| Compound | System | Method | Remark | Result |
|---|---|---|---|---|
| zinc-blende SiGe | B-Sb pair (B_Si–Sb_Si), an ordered alloy, charge 0, atom: Sb with 4 Ge at 2.61 to 2.64 Å, part of the defect | r²SCAN ΔSCF | such values missed their lab check, which had only other elements; one k-point can split like atoms by about 0.3 eV | core-level Sb 3d binding-energy shift (relative to Sb on Si's site at charge +1) -0.32 eV; initial-state part of the Sb 3d shift (relative to Sb on Si's site at charge +1) -0.32 eV; final-state (screening) part of the Sb 3d shift (relative to Sb on Si's site at charge +1) 0.00 eV |
| GaSb | Sb on the Ga site, charge 0, atom: Sb with 4 Sb at 2.90 to 2.93 Å, part of the defect | HSE06 ΔSCF on r²SCAN geometries | such values missed their lab check, which had only other elements; one k-point can split like atoms by about 0.3 eV | core-level Sb 3d binding-energy shift (relative to the perfect crystal) 0.34 eV |